When ZnInPO [Pmc21] is calculated with DFT (r2SCAN), the N(E) within ~0.2 eV of E_F is 0.048 states/eV per atom.

We ran DFT (PBEsol) on WPd7 [I4/mmm] (at 3 GPa) and found that its N(E) within ~0.2 eV of E_F is 0.724 states/eV per atom.

When tetragonal Hf4Ru5Zn [P4/mmm] (at a pressure of 5 GPa) is calculated with hybrid DFT (HSE06), the N(E) within ~0.2 eV of E_F is 0.261 states/eV per atom.

When orthorhombic tantalum disilicide [Cmcm] is calculated with DFT (LDA), the N(E) within ~0.2 eV of E_F is 0.409 states/eV per atom.

We ran MVS on monoclinic Cu4AgAl [C2/m] and found that its N(E) within ~0.2 eV of E_F is 0.281 states/eV per atom.

When Ta4Ni [Fmmm] is calculated with TM, the N(E) within ~0.2 eV of E_F is 1.115 states/eV per atom.

When monoclinic ZnV2Se4 [C2/m] ((001) plane strained biaxially by +1%) is calculated with BEEF-vdW, the N(E) within ~0.2 eV of E_F is 0.503 states/eV per atom.

When cubic Sc3SnO [Pm-3m] is calculated with hybrid DFT (HSE06), the N(E) within ~0.2 eV of E_F is 0.852 states/eV per atom.

When tetragonal ReRh5Ni2 [I4/mmm] (at a pressure of 16 GPa) is calculated with DFT (r2SCAN), the N(E) within ~0.2 eV of E_F is 0.991 states/eV per atom, the spin polarisation of the electronic states near the Fermi level is -21.54 % and the maximum atom-resolved spin moment is 0.600 μB.

When Pd5Cu3 [I4mm] is calculated with DFT (PBEsol), the N(E) within ~0.2 eV of E_F is 1.018 states/eV per atom, the Voigt–Reuss–Hill shear modulus is 60.82 GPa, the isotropic Young's modulus in the Voigt–Reuss–Hill (VRH) scheme is 164.9 GPa, the second-order elastic constant C11 is 237.2 GPa, the second-order elastic constant C12 is 174.3 GPa and the second-order elastic constant C13 is 167.9 GPa.

When cubic manganese aluminum [Pm-3m] (uniaxial strain ε = +0.75% along [111]) is calculated with DFT (PBEsol), the N(E) within ~0.2 eV of E_F is 1.054 states/eV per atom, the Fermi-surface average of v_F is 2.629 10⁵ m/s, the spin polarisation of the electronic states near the Fermi level is -83.08 %, the maximum atom-resolved spin moment is 1.852 μB, the energy relative to the unstrained structure is 0.549 meV atom⁻¹ and the axial stress under uniaxial loading (tensile positive) is 2.013 GPa. In the lab, unstrained MnAl (τ, P4/mmm) shows an ordered moment of 1.94 μB (for Mn).

When orthorhombic Mg2La3Sn [Cmmm] (uniaxial strain ε = +1.2% along [010]) is calculated with hybrid DFT (HSE06), the N(E) within ~0.2 eV of E_F is 0.706 states/eV per atom.